Simulation summary

Q: What does PBEsol (partly with r2SCAN force constants) + T-matrix and Boltzmann transport give for interstitial B in 4H-SiC (space group P63mc) (4H polytype, charge +1, no free-carrier scattering, 1e20 defects/cm³) (remark: the same calculation in r2SCAN missed its lab check on dopants that give free carriers; the defect's scattering is probably a little low; from a small supercell, whose images affect the defect strongly)?
A: The mean phonon-defect scattering rate from the force-constant change alone (2 THz) is 0.062 ns⁻¹, the mean phonon-defect scattering rate from the force-constant change alone (3 THz) is 0.40 ns⁻¹, the mean phonon-defect scattering rate from the force-constant change alone (4 THz) is 1.9 ns⁻¹, the mean phonon-defect scattering rate from the force-constant change alone (6 THz) is 52 ns⁻¹, the mean phonon-defect scattering rate from the force-constant change alone (8 THz) is 94 ns⁻¹ and the mean phonon-defect scattering rate from the force-constant change alone (12 THz) is 78 ns⁻¹.

Q: What does r2SCAN+rVV10 give for the reaction Ta(NMe2)5 → TaC8H23N4* + C2H6N* + H* (in which further bonds part too; Ta(NMe2)5 = pentakis(dimethylamido)tantalum) on bare Mo(110) (1.12 nm² cell) (remark: this method missed its lab check on barriers; a lower path may exist; other bonds change too)?
A: The transition-state energy (relative to the separated reactants) is -2.29 eV.

Task: estimate the rev-vdW-DF2 result for a single O_Sc defect 4.8 Å beneath the Sc-terminated ScSi(010) surface (axes c < a < b, O relaxes off the site) (remark: this method missed its lab check on pure metals).
Answer: substitution energy (O taken from gaseous H2O minus H2, Sc returned to solid Sc) 2.20 eV

Task: estimate the transition-state theory on PBEsol with r2SCAN+rVV10's prefactor result for a single Cu adatom at a close-packed step on Cu(100) with Ni in every other edge site (remark: the same calculation in r2SCAN+rVV10 missed its lab check on barriers; the added element's arrangement is assumed).
Answer: rate per path of descending the step by a hop (25 °C) 0.071 s⁻¹, rate per path of descending the step by a hop (100 °C) 41 s⁻¹, rate per path of descending the step by a hop (250 °C) 57000 s⁻¹ and rate per path of descending the step by a hop (400 °C) 3.2e+06 s⁻¹

Task: estimate the r2SCAN + T-matrix and Boltzmann transport result for the Sb_B defect in zincblende boron phosphide (space group F-43m) (charge +1, 1 unpaired electron, no free-carrier scattering, 1e20 defects/cm³) (remark: this method missed its lab check on dopants that give free carriers; leaves out scattering by the defect's spin or reorientation).
Answer: mean phonon-defect scattering rate (1.5 THz) 1.0 ns⁻¹, mean phonon-defect scattering rate (2 THz) 6.5 ns⁻¹, mean phonon-defect scattering rate (3 THz) 900 ns⁻¹, mean phonon-defect scattering rate (4 THz) 51 ns⁻¹, mean phonon-defect scattering rate (6 THz) 64 ns⁻¹ and mean phonon-defect scattering rate (8 THz) 110 ns⁻¹

Task: estimate the PBEsol ΔSCF on r2SCAN geometries result for a Pt atom (bonded to 12 Pt at 2.74 to 2.85 Å; 4.6 Å into the electrode from the electrode's outer plane) in a stack of monoclinic HfO2(010) between Pt(111) electrodes (remark: atoms' shifts narrowly missed their lab check; one small model of the interface).
Answer: core-level Pt 4f binding-energy shift (relative to the mean line inside the electrode) -0.01 eV, initial-state part of the Pt 4f shift (relative to the mean line inside the electrode) -0.01 eV and final-state (screening) part of the Pt 4f shift (relative to the mean line inside the electrode) 0.00 eV

Q: What does a mean-field microkinetic model on r2SCAN+rVV10//rev-vdW-DF2 (worse than guessing on published processes) give for thermal atomic layer deposition of rhodium on the Rh(111) surface from Rh(Me-amd)(CO)2 and H2 (doses: 10 Pa for 2 s then 100 Pa for 10 s, with 5 s purges, Me-amd: N,N'-dimethylacetamidinate) (remark: this model missed its lab check; the model has no sink for the precursor's carbon, so any that stays limits growth; no sign that the precursor is stable; the slab's lower magnetic state isn't used)?
A: The highest temperature of the ALD window (scanned from 50 to 400 °C) is 300 °C.

Task: estimate the DFT-HSE06 result for the As_Hf defect in monoclinic hafnium oxide (charge -2, spin 1/2, about C1 symmetry, nucleus: O with 3 Hf at 2.05 to 2.14 Å, 2.37 Å from the atom with the most spin) (remark: this charge is never the stable one).
Answer: principal ¹⁷O hyperfine value (smallest in size) -20.7 MHz, principal ¹⁷O hyperfine value (middle in size) -21.3 MHz, principal ¹⁷O hyperfine value (largest in size) -36.8 MHz and core-polarization part of the isotropic ¹⁷O hyperfine coupling 3.50 MHz